* Ta (space group Im-3m), Zr on Ta's site at the 1/2⟨111⟩ 71° mixed dislocation, Burgers vector 1/2⟨111⟩, line along ⟨111⟩, glide plane (110), one defect per 8.5 Å of line: GGA-PBEsol nearest-neighbor distance of Zr at the dislocation core 2.87 Å, Loewdin partial charge of the zirconium atom at the dislocation core 0.02 e, distance of the lowest-energy site from the dislocation core centre 2.3 Å, excess Voronoi cell volume at its preferred segregation site in the solute-free core 9.8 %